Simulation summary

Q: What does r2SCAN+D3(BJ) give for cubic BaSrZrPdO6 (F-43m) (remark: doubtful: the cell and its end members may not have kept one structure)?
A: The excess enthalpy over a mechanical mixture of Fm-3m Ba2ZrPdO6 and Fm-3m Sr2ZrPdO6 is 5.180 meV/atom.